Relaxed structures from a DFT study of Nb on Si's site at the Si core of the 30° Shockley partial in SiC (F-43m)

They can include metastable forms and reference structures, such as a clean host or a free molecule. Learned potentials proposed many of the starting structures, and made any amorphous part.

The defect in the dipole's cell (C288NbSi287, net moment 1 μB), relaxed in r2SCAN:
576
Lattice="16.4965 -15.1155 0.7512 15.6266 15.1155 -0.6638 0 0 12.3218" pbc="T T T"
C 9.609 7.227 -0.282
Si 20.341 5.346 -0.164
C 20.322 7.225 -0.169
Si 11.408 7.846 -0.193
Si 22.091 7.861 -0.224
C 11.429 9.739 -0.173
Si 13.273 2.823 -0.095
Si 18.617 2.829 -0.081
C 13.224 4.707 -0.146
C 18.573 4.713 -0.124
Si 15.005 5.335 -0.124
C 14.989 7.222 -0.133
Si 16.769 7.849 -0.127
C 16.774 9.736 -0.102
Si 13.225 10.37 -0.107
Si 18.551 10.361 -0.12
C 18.574 12.247 -0.067
Si 11.667 0.299 0.038
C 13.281 12.264 -0.032
Si 15.078 12.898 -0.015
C 9.974 -0.363 0.114
C 24.134 -2.814 0.238
Si 9.988 -2.252 0.229
Si 20.613 -2.191 0.159
Si 8.252 -4.814 0.369
Si 24.274 -4.703 0.355
C 8.274 -2.994 0.362
C 6.463 -5.391 0.456
Si 4.709 -2.234 0.551
Nb 26.099 -2.143 0.645
C 4.738 -0.337 0.661
Si 3.051 0.319 0.748
C 31.688 -0.32 0.852
Si 29.935 0.322 0.911
C 3.239 2.211 0.916
C 26.342 -0.12 1.046
Si 5.059 2.821 0.975
C 5.099 4.714 1.056
Si 26.528 2.9 1.152
C 26.546 4.772 1.179
Si 6.905 5.319 1.185
Si 8.709 7.877 1.228
C 7.37 -0.502 1.26
C 8.786 2.145 1.315
C 24.744 2.377 1.274
C 10.526 4.701 1.323
Si 22.994 5.391 1.293
C 22.983 7.258 1.3
Si 10.566 2.809 1.38
Si 21.272 2.846 1.403
C 15.904 4.709 1.424
C 21.236 4.729 1.368
Si 12.316 5.331 1.377
Si 17.678 5.338 1.416
C 12.308 7.22 1.361
C 17.659 7.222 1.408
Si 19.434 7.85 1.382
Si 14.095 7.85 1.404
C 14.11 9.741 1.433
C 19.432 9.731 1.402
Si 15.897 10.37 1.45
C 23.093 -0.304 1.487
Si 19.598 0.319 1.546
C 14.181 2.193 1.469
C 19.516 2.204 1.464
Si 15.952 2.824 1.47
C 15.943 12.26 1.514
Si 17.727 12.895 1.501
C 12.524 -0.325 1.616
C 17.843 -0.318 1.578
Si 9.002 0.269 1.57
Si 14.279 0.308 1.578
Si 24.717 0.572 1.644
C 14.402 -12.896 1.703
Si 16.187 -12.27 1.678
C 16.232 -10.38 1.735
Si 18.017 -9.755 1.743
Si 16.216 -4.719 1.735
C 16.168 -2.834 1.683
Si 12.607 -2.21 1.704
Si 17.935 -2.203 1.677
Si 12.691 -9.732 1.786
C 12.69 -7.852 1.801
C 18.029 -7.865 1.764
Si 14.464 -7.229 1.767
Si 19.815 -7.241 1.795
C 14.443 -5.346 1.752
C 19.802 -5.349 1.773
Si 10.886 -4.733 1.818
Si 21.587 -4.717 1.816
C 10.854 -2.852 1.781
C 21.526 -2.826 1.753
Si 7.36 -2.303 1.843
Si 23.294 -2.163 1.75
C 23.415 -7.884 1.91
Si 9.135 -7.245 1.901
C 9.124 -5.377 1.912
C 25.219 -5.315 1.942
Si 5.577 -4.763 2.012
C 5.592 -2.892 2.04
Si 27.038 -4.73 2.11
Si 5.8 0.274 2.116
C 27.168 -2.845 2.288
Si 28.936 -2.205 2.294
C 2.195 -0.325 2.282
Si 0.449 0.317 2.334
C 29.043 -0.306 2.439
C 5.99 2.155 2.505
Si 27.321 0.38 2.558
C 27.392 2.264 2.679
Si 25.661 5.392 2.741
Si 7.817 2.745 2.778
Si 23.887 2.963 2.842
C 7.814 4.665 2.762
C 23.875 4.812 2.827
Si 9.607 5.322 2.834
C 9.609 7.232 2.798
C 22.164 2.228 2.946
C 13.221 4.704 2.934
Si 20.343 5.35 2.916
C 14.99 7.222 2.946
C 20.324 7.23 2.911
Si 11.409 7.85 2.888
Si 22.094 7.869 2.856
C 11.43 9.744 2.913
Si 22.223 0.335 3.042
C 11.483 2.183 2.963
C 16.856 2.197 3.021
Si 13.267 2.817 2.987
Si 18.619 2.831 2.998
C 18.575 4.715 2.955
Si 15.004 5.334 2.957
Si 16.771 7.851 2.953
C 16.781 9.74 2.979
Si 13.228 10.373 2.978
Si 18.562 10.367 2.96
C 18.606 12.259 3.012
C 15.19 -0.321 3.123
C 20.485 -0.308 3.114
Si 11.584 0.302 3.131
Si 16.943 0.311 3.104
C 13.298 12.265 3.069
Si 15.08 12.899 3.079
C 17.063 -12.902 3.207
Si 18.859 -12.274 3.215
C 13.508 -2.84 3.243
C 18.844 -2.832 3.243
Si 15.268 -2.206 3.212
C 9.79 -0.342 3.215
Si 13.539 -12.249 3.268
C 13.573 -10.364 3.311
C 18.907 -10.382 3.284
Si 20.703 -9.762 3.336
Si 15.35 -9.743 3.285
C 15.355 -7.857 3.303
C 20.722 -7.863 3.349
Si 17.135 -7.233 3.3
C 11.784 -5.355 3.343
C 17.117 -5.346 3.284
Si 13.55 -4.722 3.293
Si 18.897 -4.719 3.298
Si 9.943 -2.219 3.314
Si 20.616 -2.193 3.256
C 10.031 -7.861 3.415
Si 11.801 -7.232 3.354
Si 22.517 -7.236 3.422
C 22.523 -5.324 3.384
Si 24.322 -4.669 3.448
C 24.344 -2.739 3.375
C 6.456 -5.372 3.537
Si 8.217 -4.734 3.456
C 8.18 -2.816 3.454
Si 4.772 -2.242 3.627
C 4.951 -0.349 3.717
Si 26.205 -2.173 3.753
Si 3.151 0.304 3.811
C 31.667 -0.32 3.941
Si 29.921 0.326 4.004
Si 24.77 0.542 3.987
C 3.263 2.199 3.99
Si 5.075 2.811 4.048
C 26.422 -0.3 4.073
C 5.106 4.71 4.129
Si 26.541 2.921 4.245
C 26.55 4.785 4.265
Si 6.907 5.32 4.261
Si 8.71 7.876 4.31
C 8.751 2.127 4.414
C 24.783 2.358 4.36
C 10.518 4.692 4.405
C 21.233 4.731 4.449
Si 22.991 5.397 4.383
C 12.307 7.217 4.44
C 22.981 7.262 4.382
C 14.183 2.192 4.545
C 19.511 2.206 4.544
Si 10.552 2.795 4.467
Si 15.953 2.824 4.548
Si 21.266 2.849 4.488
C 15.905 4.708 4.504
Si 12.313 5.325 4.457
Si 17.679 5.338 4.496
C 17.659 7.221 4.488
Si 14.096 7.847 4.484
Si 19.433 7.848 4.463
C 14.113 9.737 4.512
C 19.431 9.728 4.486
Si 15.9 10.368 4.53
C 23.192 -0.269 4.599
Si 14.282 0.308 4.639
Si 19.587 0.321 4.636
C 15.952 12.258 4.594
Si 17.734 12.895 4.575
C 12.531 -0.328 4.663
C 17.835 -0.318 4.662
C 14.403 -12.895 4.788
Si 16.186 -12.267 4.761
C 16.232 -10.377 4.816
Si 18.018 -9.749 4.824
C 18.032 -7.859 4.844
Si 14.465 -7.228 4.849
C 14.444 -5.345 4.835
Si 16.217 -4.718 4.817
C 10.854 -2.857 4.835
C 16.166 -2.834 4.767
C 21.574 -2.807 4.827
Si 12.607 -2.212 4.771
Si 17.933 -2.202 4.76
Si 8.929 0.262 4.822
Si 12.695 -9.727 4.869
C 12.692 -7.849 4.885
Si 19.821 -7.233 4.876
C 19.814 -5.34 4.853
Si 10.887 -4.736 4.885
Si 21.604 -4.702 4.897
Si 23.366 -2.136 4.85
C 23.417 -7.883 4.989
Si 9.134 -7.246 4.963
C 9.124 -5.381 4.958
C 25.222 -5.325 5.03
Si 5.574 -4.768 5.104
Si 7.338 -2.296 5.104
Si 27.03 -4.726 5.192
C 5.58 -2.901 5.153
C 27.072 -2.831 5.298
C 2.208 -0.323 5.327
Si 28.892 -2.207 5.362
Si 0.457 0.317 5.392
Si 5.722 0.291 5.37
C 29.012 -0.311 5.532
Si 27.256 0.343 5.628
C 5.957 2.179 5.604
C 7.341 -0.489 5.684
C 27.381 2.236 5.75
C 7.808 4.673 5.843
Si 25.654 5.395 5.823
Si 7.798 2.76 5.869
Si 23.894 2.914 5.908
C 23.878 4.785 5.901
Si 9.606 5.321 5.916
C 9.609 7.229 5.879
Si 22.091 7.862 5.939
C 11.5 2.184 6.04
C 22.159 2.228 6.02
C 13.226 4.704 6.013
C 18.572 4.714 6.037
Si 15.006 5.334 6.036
Si 20.34 5.347 5.997
C 14.991 7.22 6.026
C 20.322 7.226 5.992
Si 11.408 7.848 5.965
Si 16.77 7.848 6.033
C 11.429 9.743 5.985
Si 18.553 10.361 6.041
Si 22.254 0.345 6.105
C 16.852 2.196 6.102
Si 13.273 2.821 6.064
Si 18.616 2.831 6.079
C 16.777 9.734 6.06
Si 13.226 10.367 6.053
C 18.578 12.246 6.095
C 13.278 12.259 6.131
Si 15.077 12.897 6.149
C 15.172 -0.32 6.206
C 20.499 -0.303 6.177
Si 11.667 0.299 6.199
Si 16.932 0.311 6.186
C 17.068 -12.903 6.283
Si 13.532 -12.262 6.349
Si 18.863 -12.275 6.291
C 13.496 -2.836 6.324
C 18.853 -2.83 6.317
Si 15.259 -2.205 6.291
Si 20.63 -2.187 6.325
C 9.974 -0.363 6.275
C 13.569 -10.373 6.393
C 18.909 -10.383 6.359
Si 20.705 -9.766 6.413
Si 15.348 -9.747 6.367
C 15.355 -7.86 6.384
C 20.722 -7.868 6.429
Si 11.796 -7.228 6.435
Si 17.136 -7.233 6.381
C 11.774 -5.349 6.424
C 17.12 -5.346 6.364
Si 13.544 -4.719 6.374
Si 18.901 -4.717 6.376
Si 9.988 -2.252 6.39
C 10.021 -7.848 6.498
Si 22.516 -7.24 6.503
C 22.519 -5.332 6.467
Si 8.252 -4.814 6.53
Si 24.315 -4.68 6.533
C 8.274 -2.994 6.523
C 24.322 -2.757 6.474
C 6.463 -5.39 6.618
Si 4.712 -2.234 6.712
Si 26.152 -2.174 6.814
C 4.739 -0.337 6.822
Si 3.052 0.319 6.91
C 31.687 -0.321 7.013
C 26.306 -0.287 7.135
Si 29.932 0.318 7.071
C 3.24 2.211 7.078
Si 5.06 2.82 7.136
C 5.099 4.713 7.217
Si 26.523 2.895 7.312
C 26.544 4.767 7.34
Si 6.904 5.318 7.346
C 7.37 -0.502 7.422
C 24.751 2.348 7.429
Si 8.709 7.869 7.392
C 8.785 2.144 7.475
Si 10.566 2.807 7.54
C 10.526 4.698 7.483
C 21.234 4.73 7.529
Si 12.317 5.325 7.534
Si 22.992 5.391 7.456
C 12.31 7.211 7.515
C 22.982 7.258 7.462
Si 19.433 7.85 7.543
C 23.086 -0.308 7.65
C 14.18 2.193 7.629
C 19.513 2.205 7.624
Si 15.951 2.824 7.631
Si 21.269 2.847 7.564
C 15.904 4.708 7.585
Si 17.678 5.338 7.577
C 17.659 7.222 7.569
Si 14.096 7.845 7.562
C 14.112 9.736 7.59
C 19.433 9.73 7.564
Si 15.898 10.366 7.609
C 17.839 -0.318 7.737
Si 9.002 0.269 7.731
Si 14.278 0.308 7.739
Si 19.594 0.32 7.705
C 15.945 12.257 7.673
Si 17.728 12.893 7.661
Si 16.188 -12.272 7.84
C 16.164 -2.835 7.841
Si 17.931 -2.204 7.832
C 12.523 -0.326 7.777
Si 24.727 0.528 7.762
C 14.404 -12.902 7.865
C 16.231 -10.382 7.896
Si 18.018 -9.755 7.904
Si 12.689 -9.736 7.947
C 18.03 -7.864 7.924
Si 14.462 -7.231 7.927
C 14.442 -5.348 7.912
C 19.807 -5.347 7.934
Si 16.215 -4.72 7.894
C 10.853 -2.852 7.942
C 21.549 -2.823 7.907
Si 12.607 -2.21 7.865
Si 23.328 -2.16 7.925
C 12.688 -7.855 7.962
Si 19.818 -7.239 7.956
Si 10.886 -4.733 7.979
Si 21.593 -4.712 7.977
Si 7.361 -2.303 8.004
C 23.415 -7.887 8.072
Si 9.133 -7.244 8.063
C 9.123 -5.377 8.074
C 25.22 -5.334 8.111
Si 5.577 -4.763 8.173
C 5.593 -2.892 8.202
Si 27.029 -4.738 8.262
C 27.068 -2.843 8.334
Si 5.8 0.273 8.277
Si 28.89 -2.221 8.428
C 2.193 -0.327 8.443
Si 0.446 0.315 8.495
C 29.03 -0.325 8.59
Si 27.295 0.318 8.689
C 5.989 2.153 8.666
C 27.377 2.221 8.822
Si 7.816 2.743 8.938
C 7.812 4.661 8.922
Si 25.658 5.388 8.901
Si 23.888 2.947 8.996
C 23.875 4.8 8.984
Si 9.606 5.314 8.995
C 9.608 7.219 8.959
Si 11.409 7.833 9.038
Si 22.093 7.869 9.018
C 11.432 9.715 9.05
C 11.482 2.182 9.124
C 22.16 2.225 9.103
Si 13.266 2.816 9.148
C 13.221 4.703 9.095
C 18.574 4.715 9.117
Si 15.003 5.333 9.118
Si 20.342 5.349 9.077
C 14.989 7.221 9.108
C 20.324 7.23 9.072
Si 16.77 7.85 9.114
C 16.781 9.738 9.139
Si 13.222 10.362 9.131
Si 18.561 10.366 9.121
Si 22.213 0.332 9.196
C 16.855 2.196 9.182
Si 18.618 2.831 9.159
C 13.279 12.256 9.204
C 18.606 12.258 9.172
Si 15.07 12.894 9.226
C 15.189 -0.322 9.284
C 20.476 -0.311 9.269
Si 11.584 0.301 9.292
Si 16.942 0.311 9.265
C 17.062 -12.905 9.368
Si 13.529 -12.267 9.424
Si 18.858 -12.276 9.377
C 18.905 -10.385 9.445
Si 15.345 -9.751 9.446
C 17.113 -5.35 9.443
C 13.507 -2.841 9.403
C 18.833 -2.835 9.392
Si 15.267 -2.207 9.371
Si 20.601 -2.198 9.4
C 9.79 -0.343 9.376
C 13.565 -10.377 9.471
Si 20.701 -9.765 9.497
C 15.351 -7.862 9.464
C 20.718 -7.868 9.511
Si 11.8 -7.234 9.514
Si 17.131 -7.237 9.46
C 11.783 -5.357 9.503
C 22.515 -5.333 9.546
Si 13.549 -4.723 9.453
Si 18.891 -4.722 9.455
C 24.317 -2.754 9.544
Si 9.944 -2.219 9.475
C 10.029 -7.864 9.576
Si 22.513 -7.243 9.584
Si 8.217 -4.734 9.617
Si 24.312 -4.683 9.61
C 8.18 -2.817 9.616
C 6.455 -5.372 9.699
Si 4.771 -2.243 9.788
Si 26.178 -2.203 9.868
C 4.95 -0.349 9.878
Si 3.149 0.302 9.971
C 31.659 -0.324 10.098
Si 24.767 0.519 10.127
C 26.411 -0.332 10.244
Si 29.91 0.317 10.159
C 3.262 2.197 10.151
Si 5.073 2.808 10.209
C 5.103 4.705 10.289
Si 26.536 2.905 10.394
C 26.547 4.773 10.419
Si 6.904 5.313 10.422
C 24.779 2.337 10.516
Si 22.991 5.393 10.54
C 22.981 7.259 10.541
Si 8.704 7.862 10.47
C 8.751 2.126 10.575
Si 10.552 2.794 10.629
Si 21.266 2.847 10.647
C 10.518 4.69 10.567
C 21.233 4.73 10.609
Si 12.312 5.324 10.619
C 12.305 7.215 10.6
C 17.658 7.221 10.65
Si 14.094 7.846 10.644
Si 19.432 7.848 10.624
C 19.43 9.728 10.647
C 23.178 -0.279 10.746
C 14.183 2.193 10.707
C 19.511 2.204 10.705
Si 15.953 2.823 10.71
C 15.904 4.708 10.666
Si 17.678 5.338 10.657
C 14.109 9.737 10.671
Si 15.897 10.367 10.689
C 15.944 12.258 10.748
Si 17.729 12.895 10.732
C 12.531 -0.328 10.825
C 17.833 -0.32 10.823
Si 14.282 0.307 10.801
Si 19.585 0.319 10.795
C 14.397 -12.903 10.944
Si 16.181 -12.271 10.92
C 16.164 -2.836 10.926
Si 12.607 -2.213 10.932
Si 17.93 -2.205 10.916
C 16.227 -10.381 10.976
Si 18.013 -9.754 10.985
Si 12.691 -9.733 11.029
C 12.689 -7.853 11.044
C 18.026 -7.864 11.004
Si 14.463 -7.231 11.01
Si 19.813 -7.241 11.037
C 14.442 -5.347 10.995
C 19.8 -5.349 11.012
Si 10.887 -4.737 11.045
Si 16.214 -4.721 10.977
C 10.854 -2.858 10.997
C 21.519 -2.818 10.963
Si 23.291 -2.158 10.979
Si 8.928 0.261 10.983
Si 9.134 -7.248 11.124
C 9.124 -5.382 11.119
Si 21.583 -4.713 11.052
C 23.411 -7.894 11.15
C 25.212 -5.345 11.188
Si 5.574 -4.768 11.265
Si 27.035 -4.779 11.328
C 5.579 -2.901 11.314
C 27.124 -2.92 11.336
Si 7.337 -2.296 11.265
Si 28.895 -2.217 11.505
C 2.205 -0.324 11.487
Si 5.722 0.291 11.53
Si 0.453 0.315 11.551
C 29.01 -0.319 11.693
C 7.341 -0.489 11.844
Si 27.262 0.346 11.795
C 5.957 2.178 11.765
C 27.384 2.245 11.899
Si 7.798 2.759 12.03
C 7.808 4.671 12.005
Si 25.656 5.391 11.981
Si 23.893 2.912 12.065
C 23.879 4.783 12.057
Si 9.605 5.32 12.078
C 11.5 2.184 12.202
C 22.159 2.226 12.179
C 20.5 -0.306 12.338
Si 16.934 0.31 12.348
Si 22.255 0.344 12.26
C 16.853 2.196 12.264
C 17.064 -12.905 12.442
C 15.173 -0.321 12.367
Si 13.53 -12.259 12.505
Si 18.86 -12.278 12.451
C 18.904 -10.388 12.52
Si 15.347 -9.747 12.527
C 15.353 -7.86 12.545
Si 17.133 -7.235 12.542
C 17.116 -5.348 12.525
Si 13.544 -4.72 12.535
Si 18.894 -4.721 12.537
C 13.498 -2.836 12.485
C 18.843 -2.833 12.478
Si 15.261 -2.206 12.453
C 13.569 -10.371 12.553
Si 20.7 -9.773 12.574
C 20.712 -7.879 12.589
Si 11.796 -7.229 12.595
C 22.49 -5.359 12.623
C 11.775 -5.35 12.585
C 10.022 -7.851 12.657
Si 22.503 -7.256 12.662
